Formula & Symmetry & Case & Functional & Result \\
\hline
silver chromium diselenide & R3m & ISPIN = 1 & DFT-PBEsol & density 7.486 g/cc; average nearest-neighbour interatomic distance 2.453 angstrom \\
luzonite Ga$_{3}$AlAs$_{4}$ & P$\bar{4}$3m & - & DFT-PBEsol & density 4.888 g/cc; average nearest-neighbour interatomic distance 2.454 angstrom; cell length a 5.667 angstrom; avg. NN distance at the As site (4 neighbors) 2.454 angstrom \\
SnCdHg$_{4}$Sr$_{2}$ & R$\bar{3}$m & - & DFT-PBEsol & density 9.831 g/cc; average nearest-neighbour interatomic distance 3.143 angstrom; cell length a 5.267 angstrom; c-axis lattice parameter 25.49 angstrom; avg. NN distance at the Sn site (14 neighbors) 3.440 angstrom \\
GaAlGd$_{2}$O$_{6}$ & Cm & - & DFT-PBEsol & density 6.552 g/cc; average nearest-neighbour interatomic distance 1.982 angstrom; cell length a 12.69 angstrom; b 3.181 angstrom; c-axis lattice parameter 6.711 angstrom; ∠(a, c) of the conventional cell 108.4 degrees \\